Task: estimate the transition-state theory on rev-vdW-DF2//r2SCAN+rVV10 (no better than guessing on published processes) result for the initial uptake of tricarbonyl(trimethylenemethane)ruthenium after the inhibitor CF3COOH (100 Pa; a full layer wherever it stays) on bare Ru(0001) versus amorphous SiO2 with 4.1 OH per nm² (precursor at 10 Pa) (remark: this method missed its lab check on sticking probabilities; first steps on ideal surfaces, not a film's selectivity; one patch of a glass that a learned potential made; the reference surface relaxed to a lower form; the slab has a lower form; this approach missed its lab check on selectivity).
Answer: log10 of the uptake rate on Ru(0001) over that on SiO2 (150 °C) -32.9